According to r²SCAN, the (110) face of Ag2SbBS4 in Pmn21 (Sb-terminated, with S beneath, from the bulk band edges) has an electron affinity (EA) of 3.91 eV.
At the r²SCAN level, the (02-1) surface of CuZn3InS5 in P1 (ending in CuZn3InS4 over S, from the bulk band edges) shows an electron affinity (EA) of 4.20 eV.
According to r²SCAN, the (01-12) face of BiGaF6 in R-3 (F-terminated, with 2 F beneath, from the bulk band edges) has an electron affinity (EA) of 3.22 eV.
According to HSE, the (110) surface of Hg2BeTe3 in Cmc21 (ending in Te over Hg, from the bulk band edges) has an electron affinity (EA) of 3.98 eV.
According to r²SCAN, the (110) face of full-Heusler Ru2CrGe (Ru2CrGe-terminated, with Ru2CrGe beneath, from the bulk band edges) has an electron affinity (EA) of 3.95 eV.
At the HSE level, the (100) face of monoclinic CuF2 (F-terminated, with Cu beneath, from the bulk band edges) shows an electron affinity (EA) of 4.31 eV.
At the HSE level, the (10-10) surface of Cd2TeSe in P3m1 (ending in CdSe over CdTe, from the bulk band edges) shows an electron affinity (EA) of 4.68 eV.
At the r²SCAN level, the (110) face of Ta2Ni3S8 in Pbam (Ni-terminated, with S, S and Ta beneath, from the bulk band edges) shows an electron affinity (EA) of 5.02 eV.
At the r²SCAN level, the (201) face of monoclinic Cu2SiS3 in Cc (S-terminated, with Si (out of SiS), S (out of CuS) and Cu beneath, from the bulk band edges) shows an electron affinity (EA) of 4.20 eV.
At the HSE level, the (10-10) face of Ca9Sn3O2 in P-3m1 (terminated by 2 Ca, with CaSnO, 2 Ca and CaSnO beneath, from the bulk band edges) shows an electron affinity (EA) of 2.95 eV.
At the HSE level, the (110) face of LaAlO3 in Imma (terminated by a half layer of LaO3, with Al beneath, from the bulk band edges) shows an electron affinity (EA) of 1.74 eV.
According to HSE, the (101) face of Mn2CrSbO6 in P21/c (O-terminated, with O, O and Mn2CrSb beneath, from the bulk band edges) has an electron affinity (EA) of 3.16 eV.
According to HSE, the (010) surface of Cs2Ge2Se5 in C2/c (ending in Se over 2 Se, from the bulk band edges) has an electron affinity (EA) of 2.78 eV.
According to HSE, the (11-24) face of B8 MgTe (MgTe-terminated, with MgTe beneath, from the bulk band edges) has an electron affinity (EA) of 3.68 eV.
At the HSE level, the (101) face of chalcopyrite GaAlAs2 (terminated by a half layer of As, with Ga, As and Al beneath, from the bulk band edges) shows an electron affinity (EA) of 3.25 eV.
At the HSE level, the (110) face of ZnIn2SnP4 in I-42m (ZnSnP2-terminated, with P beneath, from the bulk band edges) shows an electron affinity (EA) of 4.20 eV.
At the HSE level, the (010) surface of KCuO2 in Cmcm (ending in K over 2 O, from the bulk band edges) shows an electron affinity (EA) of 1.43 eV.
At the r²SCAN+rVV10 level, the (201) face of downeyite (SeO2) (O-terminated, with Se beneath, from the bulk band edges) shows an electron affinity (EA) of 3.66 eV.
At the HSE level, the (0001) surface of Mg2Ga2Se5 in P-3m1 (ending in Se over Ga, from the bulk band edges) shows an electron affinity (EA) of 4.15 eV.
At the r²SCAN level, the (111) face of RuSeS in P213 (terminated by 3 Se, with S beneath, from the bulk band edges) shows an electron affinity (EA) of 5.70 eV.
According to HSE, the (001) surface of In2TeS2 in I41md (ending in half a plane of In over 2 S, from the bulk band edges) has an electron affinity (EA) of 4.00 eV.
At the HSE level, the (01-12) face of C12H24INaO6 in R-3 (terminated by 2 H (out of H3C), with H (out of H2C2O), C, C (out of HC), H and NaO2I beneath, from the bulk band edges) shows an electron affinity (EA) of -0.45 eV.
According to HSE, the (110) face of Ag2GeTe3 in Cmc21 (GeTe2-terminated, with Ag beneath, from the bulk band edges) has an electron affinity (EA) of 4.62 eV.
At the HSE level, the (110) face of rock-salt ScN in Fm-3m (ScN-terminated, with ScN beneath, from the bulk band edges) shows an electron affinity (EA) of 2.97 eV.